Computed values

Crystal	Space group	Case	Functional	Energy relative to the unstrained structure [meV per atom]	⟨σ∥⟩ (tension positive) [GPa]
O1-nickel dioxide	P-3m1, #164	(0001) biaxial strain, ε∥ = +1.5%, ε⊥ = 0	PET-OMAD-S+D3(BJ) (machine-learned potential)	5.596	5.971
monoclinic Ga2InN3	Cm, #8	-1% isotropic strain within the (001) plane	GFN1-xTB (tight binding)	1.281	-1.482
wurtzite MgTe	P63mc	+4.5% biaxial strain in the (10-10) plane, other dimensions held	PET-OMAD-S+D3(BJ) (machine-learned potential)	31.40	3.200
rhombohedral AlGaO3	R-3, #148	-1.6% isotropic strain within the (0001) plane	PBEsol+D3	7.447	-8.461